## HfNbSe4, sheet
DFT-PBEsol results
near-Fermi-level density of states (DOS, window half-width ≈ 0.2 eV): 0.415 states/eV per atom

## ordered InSe<sub>0.75</sub>S<sub>0.25</sub> [R3m, rhombohedral], -0.8% biaxial strain in the (0001) plane
PBE+D3(BJ) results
length of lattice vector a: 3.991 Å
c: 49.20 Å
crystal density: 5.345 g/cm3
average nearest-neighbor distance ⟨d<sub>NN</sub>⟩: 2.627 Å
shortest bond length from S to its first coordination sphere: 2.561 Å
distance from sulfur to the furthest atom in its first coordination sphere: 2.561 Å